Simulation summary

rev-vdW-DF2 run on TS for inward diffusion of B at Al-terminated RuAl(100), B coverage 1.4 atoms/nm², between the most stable subsurface sites at depths of up to 2.15 Å and 2.15–4.3 Å finished: maximum displacement of the host atoms = 0.88 Å, deformation energy E_def of the host lattice = 2.56 eV
rev-vdW-DF2 run on interstitial Si atom in the subsurface layers of the Al/Ni-terminated NiAl(110) slab, energetically most favourable site 2.15–4.3 Å into the slab, at 1.4 Si atoms per square nanometre (remark: metastable, as a structure with a displaced host atom lies over 1 eV lower) finished: maximum displacement of the host atoms = 1.15 Å, deformation energy E_def of the host lattice = 4.20 eV
rev-vdW-DF2 run on the transition state for diffusion of H into the stepped Mo(321) surface, the most weakly bound atom of an adsorbed layer of 10.8 H atoms/nm² (6 per cell), with the others left on the surface, between its most stable site up to 2.15 Å deep and that 2.15 to 4.3 Å deep finished: max. host atom displacement (combined effect of all H in the cell) = 0.18 Å, E_strain of the host lattice (whole cell, due to all H atoms) = 0.55 eV
rev-vdW-DF2 run on H at a subsurface interstitial site of Si-terminated CoSi2(111), H adlayer at 10.1 at./nm² (5 at./cell), most weakly held atom buried at its energetically preferred site no more than 2.58 Å down, rest of the layer still on the surface finished: max. host atom displacement (combined effect of all H in the cell) = 0.24 Å, E_strain of the host lattice (whole cell, due to all H atoms) = 0.84 eV